First-principles data

With rev-vdW-DF2, we obtain for the reaction cyclo[CH(SiH2)CHCHCHCH]* → (Cp)* + SiH2* on Si-terminated CoSi2(111) (remark: this method missed its lab check) a reaction barrier measured from the adsorbed reactant of 0.28 eV.
Calculations on C$_2$H$_4$* → CH$_2$CH* + H* on Cu(111) with harmonic transition-state theory on RPBE//rev-vdW-DF2 yield a log10 of the reverse reaction rate per site in s⁻¹ at unit coverages and 300 °C of 7.0 and a log10 γ at 300 °C, γ = reaction probability per gas-surface collision of -17.6.
Calculations on the gas-phase reaction P(vinyl)Cl2 → PCl2 + vinyl with r2SCAN-D4//PBE0-D3(BJ) (remark: not checked against measurements) yield a bond-breaking enthalpy at 298 K of 300.6 kJ/mol.
Calculations on tricarbonyl(cycloheptatriene)molybdenum adsorbed on a full inhibitor layer of (dimethylamino)trimethylsilane (bound by SiMe3(NMe2) + H* → SiC3H9* + C2H7N; 2.7 per nm²) on a-Al$_2$O$_3$ slab with 7.2 surface OH per nm² (1.11 nm² cell) with transition-state theory on r2SCAN+rVV10 (remark: not checked against measurements; one patch of a glass that a learned potential made; the slab has a lower form; with estimated vibrations) yield a k$_B$ T² d ln k$_{des}$/dT for molecular desorption at 250 °C of 0.72 eV, a log10 of the attempt frequency for molecular desorption in s⁻¹ at 250 °C of 17.9, a log10 of the rate constant for non-dissociative desorption in s⁻¹ at 150 °C of 9.4, a log10 of the rate constant for non-dissociative desorption in s⁻¹ at 250 °C of 11.0 and a log10 of the rate constant for non-dissociative desorption in s⁻¹ at 350 °C of 12.1.